Calculated properties

Q: What does r²SCAN with HSE06 band edges give for Rh on Sb's site in Ba4RhSbO8 (Cmmm) (remark: further charges may be stable)?
A: The unpaired-electron count n$_{unp}$ at a net charge of 0 is 2, the unpaired-electron count n$_{unp}$ at a net charge of -1 is 1 and the unpaired-electron count n$_{unp}$ at a net charge of -2 is 0.00.

Q: What does r²SCAN with HSE06 band edges give for a missing Mg atom in cubic Mg$_{3}$Si$_{6}$P$_{8}$ (P4$_{3}$32, cubic) (Wyckoff 8c, x = 0.49, y = 0.49, z = 0.49, in the chemical potential limit that most favors the defect) (remark: further charges may be stable)?
A: The energy of defect formation with the Fermi level at the gap centre is 2.16 eV.

Q: What does DFT (r2SCAN) give for electron self-trapping in tetragonal NbLaO$_{4}$ (I4$_{1}$/a, tetragonal)?
A: The E$_{ST}$ is 0.74 eV, the E$_{c}$ − E$_{t}$ is 1.70 eV, the strain energy of the distorted lattice is 0.96 eV and the hopping barrier is 0.30 eV.

Q: What does DFT (r2SCAN) give for Ruddlesden–Popper Ta$_{2}$SrK$_{2}$O$_{7}$ (001) (terminated by K over O, from the bulk band edges)?
A: The ionization potential is 4.2 eV.

Q: What does r²SCAN+rVV10 give for the (10-14) surface of MgCdTe2 (R3m) (ending in half a plane of MgCd over 2 Te)?
A: The mean E$_{surf}$ is 0.52 J/m², the energy of filled surface states above the top of the valence band is 0.34 eV and the average of the principal surface stresses (mean of both faces, tension positive) is -0.2 N/m.

Q: What does PBE0 give for a pair made of an Al atom occupying a Zr lattice site and a Ca atom occupying a Zr lattice site in monoclinic ZrO$_{2}$ (P2$_{1}$/c, monoclinic) (remark: the host may rearrange around Al_Zr–Ca_Zr(0); the host may rearrange around Al_Zr–Ca_Zr(-1))?
A: The (0/-) thermodynamic transition level above the valence band edge is 1.23 eV.

Task: estimate the DFT (r2SCAN) result for a random alloy of Hf0.95Sn0.05O2 (P21/c).
Answer: heat of formation -3.7 eV/atom

Task: estimate the DFT (r2SCAN) result for F on O's site next to Hf on Ga's site in β-Ga2O3 (C2/m).
Answer: binding energy E$_{b}$ ((F$_\text{O}$-Hf$_\text{Ga}$)$^{••}$ formed from F$_\text{O}^{•}$ + Hf$_\text{Ga}^{•}$, positive = bound) -0.63 eV